With SCAN, we obtain for CsCl-type cesium bromide a formation energy of -2.01 eV per atom. Experiment gives it a formation enthalpy of -405.8 kJ/mol (298 K).